Calculated properties

HSE06 gives P21/c HfO₂ with 12.5% of the cations replaced by Lu and 12.5% by Ta (zero stress, one Hf₂₄Lu₄Ta₄O₆₄ special quasirandom structure (SQS)) (remark: not checked against measurements) a calculated band gap (counting any defect levels) of 5.0 eV.
ωB97M-V//ωB97X-D3(BJ) predicts that gas-phase cleavage of the parent ion InCl₂(OH₂)⁺ into the fragment ion InCl(OH₂)⁺ and atomic Cl (remark: not checked against measurements) has a dissociation energy at 0 K of 3.47 eV.
ωB97M-V//r²SCAN+rVV10 predicts that the reaction MoO2Cl* → MoO2* + Cl* (further dissociation; following MoO2Cl2 → MoO2Cl* + Cl*; the grafted Mo is bonded to two O of the surface) on adsorbate-free anatase TiO₂(101) (surface cell area 1.16 nm²) (remark: not checked against measurements) has an activation barrier of 0.99 eV and a reverse barrier of 0.95 eV.
r2SCAN gives a H–Zn defect pair (Hᵢ–Zn_{Ga}) in β-Ga₂O₃ (charge 0, on the Ga site with 4 O at 1.84 to 1.87 Å, atom: O with 2 Ga at 1.81 to 1.88 Å and 1 Zn at 1.91 Å, 1.9 Å from the defect) a Bader charge of O (ground state) of -1.29 e and a change in the Bader charge of O (from the perfect crystal) of 0.01 e.
one-shot HSE06 on r²SCAN+rVV10 orbitals and geometries predicts that a (0001)-cut slab of B4 (wurtzite, P63mc) ZnO with 6 cationic layers and vacuum on both sides (2×2 slab, Cl⁻ on the positive side and H⁺ on the negative side, each at a coverage of 2 per 36 Å²) (remark: not checked against measurements; sensitive to the arrangement of H; the k-mesh can miss a band edge) has an electron affinity (from the bulk band edge, polarization's positive face) of 5.76 eV and an electron affinity (from the bulk band edge, polarization's negative face) of 3.33 eV.
r²SCAN+rVV10 predicts that initially bare monoclinic HfO2(-111), after replacing 0.8 O per nm² by 2 Cl each (1.31 nm² cell) has a mean Bader charge (added Cl bonded to 2 Hf) of -0.71 e and a mean Cl-Hf bond length (added Cl bonded to 2 Hf) of 2.679 Å.
rev-vdW-DF2 predicts that a single Al-for-Ni substitution 3.3 Å under the mixed Ni–Si termination of NiSi(010) (lattice parameters b < a < c) (remark: this method missed its lab check on pure metals) has a substitution energy (Al taken from solid Al, Ni returned to ferromagnetic solid Ni) of 1.91 eV and a segregation energy (from the like site 5.0 Å deep, negative if this site is favored) of -0.07 eV.
optB88-vdW//rev-vdW-DF2 predicts that the decomposition of Mo(PF₃)₆* to Mo(PF₃)₅* + PF₃* on the Si-terminated (101̄1) facet of hexagonal-phase MoSi₂ (remark: the same calculation in rev-vdW-DF2 missed its lab check) has an activation barrier from the adsorbed reactant of 1.27 eV and an energy of the transition state relative to the gas-phase reactant of 0.55 eV.
ωB97M-V//ωB97X-D3(BJ) predicts that the gas-phase dissociative electron attachment e⁻ + WMe5 → WMe4 + CH3⁻ (remark: not checked against measurements) has a thermochemical threshold energy at 0 K of 1.64 eV.
rev-vdW-DF2 gives N₂ adsorbed on the (111) facet of NiSi₂ with Si as the terminating layer (remark: this method missed its lab check) an adsorption energy (negative if bound) of -0.09 eV and a formation energy (against NH3(g) and H2(g)) of 1.59 eV.
r2SCAN gives an In atom (bonded to 5 O; 3.91 Å from the defect) at an O vacancy (charge +2; the missing O was bonded to 2 In, 1 Ga and 1 Zn; nearest metals Zn at 2.0 Å, In at 2.3 Å, In at 2.4 Å, Ga at 2.5 Å and Ga at 2.7 Å) in a-In–Ga–Zn–O with cation ratio In:Ga:Zn = 4:2:3 (remark: not checked against measurements; a learned potential made the glass; without the cell's charged background, about 0.2 eV higher per unit of positive charge; with the core hole its sign may differ) an initial-state In 1s binding-energy shift (relative to its element's mean in the defect-free film) of 0.25 eV and an initial-state In 1s binding-energy shift (relative to the same atom without the defect) of 0.15 eV.
HSE06 predicts that O interstitial in amorphous In-Ga-Zn-O (In:Ga:Zn = 1:2:1) (at a site where it rests at charge 0 as a peroxide ion, with O bonded to Zn at 2.04 Å, Zn at 2.04 Å, Zn at 2.05 Å, and O bonded to Ga at 2.01 Å, In at 2.20 Å) (remark: a learned potential made the glass; not checked against measurements, and a related check on crystals missed; a single hole may be bound too weakly; one site in one model) has a transition level below conduction band (0/-1) of 0.62 eV and a transition level above valence band (0/-1) of 2.08 eV.
HSE06 ΔSCF on r²SCAN geometries gives an O atom (neighbours Ga at 1.85 Å (which has 4 O), Zn at 1.97 Å (5 O), In at 2.12 Å (5 O)) in amorphous-phase InGaZnO₄ (no defects, quench #3) (remark: not checked against measurements; a learned potential made the glass) a core-level O 1s binding-energy shift (relative to its element's mean in the defect-free film) of -0.04 eV.
HSE06 predicts that t-phase ZrO₂ (space group P42/nmc) with 3.12 cation% Ca and 3.12 cation% Mo (zero stress, one Zr₃₀CaMoO₆₄ special quasirandom structure (SQS)) (remark: not checked against measurements) has a shortest edge of the pseudocubic cell of 5.085 Å, a middle edge of the pseudocubic cell of 5.093 Å and a longest edge of the pseudocubic cell of 5.209 Å.
HSE06 on r²SCAN geometries gives a Ga atom (bonded to 4 O; 3.65 Å from the defect) at interstitial H (charge +1; as a hydroxyl; nearest metals Zn at 2.5 Å, Zn at 2.5 Å, In at 2.7 Å, Ga at 2.9 Å and Zn at 3.0 Å) in a-In–Ga–Zn–O with cation ratio In:Ga:Zn = 1:3:6 (remark: such values missed their lab check; a learned potential made the glass; the structure isn't a minimum in HSE06) a quadrupole coupling C_Q of ⁷¹Ga of 17.4 MHz.
LC-ωPBE-D3(BJ)/SMD//B3LYP-D4 predicts that the wet-etch step in which H₃PO₄ in water breaks the Si-O bond of the SiO₂ cluster model Si(OSiH₃)₃-OSiH₃ (extra explicit waters: 3, etchant: 1 M, mechanism: associative) (remark: this method missed its lab check; in ωB97M-V/SMD it lies below a neighboring minimum, so is no barrier from that side) has a Gibbs energy of the first transition state relative to the separated reactants (Si-O forms, 25 °C) of 62.7 kJ/mol and a Gibbs energy of the third transition state relative to the separated reactants (Si-O breaks, 25 °C) of 75.1 kJ/mol.